In the lab, BiSeI (Pnma) shows an optical gap of 1.28 eV (optical absorption). HSE predicts that trigonal BiSeI (bismuth selenoiodide) in P3m1 has a computed bandgap energy of 1.68 eV.
r²SCAN gives CsRb3F4 in Pm-3m a computed bandgap energy of 5.91 eV.
When CdIn2Se4 (I-4) is measured, the band gap is 1.3 eV (β, indirect, absorption edge). HSE gives defect chalcopyrite CdIn2Se4 in I-4 a computed bandgap energy of 1.85 eV.
HSE predicts that monoclinic Ag3InF6 in P21/c has a computed bandgap energy of 2.73 eV.
DD-r2SCANH with spin-orbit coupling predicts that cubic Cs2PtF6 (cesium hexafluoroplatinate(IV)) in Fm-3m has a computed bandgap energy of 8.15 eV.
r²SCAN gives MoIrPd2 in P2/m a computed bandgap energy of 0.00 eV.
HSE gives monoclinic ZrNF (zirconium nitride fluoride) in P21/c a computed bandgap energy of 3.29 eV.
HSE predicts that orthorhombic AlGe6VO16 in Pmmm has a computed bandgap energy of 2.38 eV.
HSE gives orthorhombic CdSb2O4 in Pbcn a computed bandgap energy of 3.47 eV.
HSE predicts that monoclinic MoO2Cl2 (molybdenum dichloride dioxide) in P21 has a computed bandgap energy of 3.06 eV.
DD-RSH-CAM with spin-orbit coupling predicts that trigonal Mg2ZnI6 in P-31m has a computed bandgap energy of 4.05 eV.
HSE gives monoclinic Li2PbZn3Cl12 in P2/m a computed bandgap energy of 2.28 eV.
HSE gives tetragonal Cs2CaF4 in I4/mmm a computed bandgap energy of 8.19 eV.
HSE gives LiBiF6 in R-3 a computed bandgap energy of 5.14 eV.
r²SCAN gives monoclinic Rb2Ti2O5 (rubidium dititanate) in C2/m a computed bandgap energy of 3.90 eV.
GW (G0W0 from r2SCAN) gives BaAcGaO4 in I4mm a computed bandgap energy of 4.86 eV.
r2SCAN+rVV10 gives tetragonal RaWS4 in I-4 a computed bandgap energy of 2.01 eV.
DD-RSH-CAM with spin-orbit coupling predicts that orthorhombic Ag3AsS4 (silver thioarsenate) in Pmn21 has a computed bandgap energy of 1.96 eV.
r²SCAN gives orthorhombic FeCoP2 in Pmn21 a computed bandgap energy of 0.00 eV.
r2SCAN+rVV10 gives tetragonal KBeAs in P4/nmm a computed bandgap energy of 1.36 eV.
DD-r2SCANH predicts that CaV2O6 in C2/m has a computed bandgap energy of 5.70 eV.
In experiments on ZnAl2S4 (Fd-3m), the band gap is 3.42 eV (spinel). r2SCAN+rVV10 gives cubic ZnAl2S4 (zinc thioaluminate) in Fd-3m a computed bandgap energy of 2.87 eV.
HSE06+D3 gives Cu4HfS4 in P-42m a computed bandgap energy of 2.25 eV.
In experiments on Cd3PCl3 (phase not stated), the optical gap is 2.7 eV (UV-visible absorption). HSE predicts that Cd3PCl3 in P-3m1 has a computed bandgap energy of 2.91 eV.